Computed values

| Crystal | Space group | Case | Theory | Result |
|---|---|---|---|---|
| orthorhombic Hf4LiCu | Cmmm | - | SCAN+rVV10 | electronic density of states near the Fermi level (within about 0.2 eV) 0.555 states/eV per atom |
| monoclinic Sc5Ir | C2/m | - | hybrid DFT (HSE06) | electronic density of states near the Fermi level (within about 0.2 eV) 0.821 states/eV per atom |
| triclinic Na2AgTlBr2Cl4 | P1 | - | DFT (r2SCAN) | electron effective mass 0.55 mₑ |
| trigonal ordered SnSe1.5Te0.5 | P3m1 | - | rev-vdW-DF2 | volume per atom 28.4 Å³ per atom |
| Mg2HgZn2S5 | R3m | on the lattice of Mg2HgZn2Se5 | DFT (PBEsol) | calculated VBM–CBM gap 0.74 eV |
| orthorhombic W5Ag | Cmmm | ε_biax = +2% in the (001) plane | EAM (force field) | elastic strain energy 17.36 meV atom⁻¹; mean in-plane normal stress in the tension-positive convention 8.164 GPa |
| A15 Nb3Si | - | +1% [110] uniaxial strain | TPSS | electronic density of states near the Fermi level (within about 0.2 eV) 1.372 states/eV per atom; elastic strain energy 1.009 meV atom⁻¹; axial stress under uniaxial loading (tensile positive) 1.993 GPa |
| rhombohedral Hf3Bi2 | R-3m | - | DFT (r2SCAN) | electronic density of states near the Fermi level (within about 0.2 eV) 0.565 states/eV per atom |